r2SCAN+rVV10 predicts that the reaction GeH2(g) + H* → GeH3* (insertion in a surface bond) at a surface Si atom on hydrogen-passivated silicon (111) surface (simulation box cross-sectional area: 1.15 nm2) (remark: its k-points omit Γ, so the gap may be too wide) has an E<sub>HOMO</sub> (slab, vs. vacuum, before reaction) of -5.00 eV and a slab ε<sub>LUMO</sub> referenced to the vacuum level (before reaction) of -3.74 eV.
r2SCAN+rVV10 predicts that the etch step (*O)3Si(CH3) + H2O(g) → (*O)3Si(OH) + CH4(g) (H2O replacing CH3) on (101)-oriented α-cristobalite SiO<sub>2</sub> with 4.9 single surface silanol groups per square nanometer (simulation box with 1.63 nm² in-plane area) has a top of the slab's occupied states relative to vacuum at the end of the step, with any evolved gas removed of -8.31 eV, a vacuum-referenced energy of the slab's lowest unoccupied state after reaction and desorption of any volatile product of -1.60 eV and a Δμ<sub>⊥</sub> per cell (outward positive, post-step minus pre-step surface, any gas product gone) of -0.25 e Å.